First-principles data

Compound; Symmetry; System; Functional; Bader charge of Ge (ground state) [e]; Change in the Bader charge of Ge (from the perfect crystal) [e]
diamond-cubic Ge; Fd-3m; Al on Ge's site next to interstitial H, at the measured lattice, charge 0, atom: Ge with 1 Al at 2.41 Å and 3 Ge at 2.43 to 2.44 Å, 2.4 Å from the defect; r2SCAN meta-GGA; -0.54; -0.54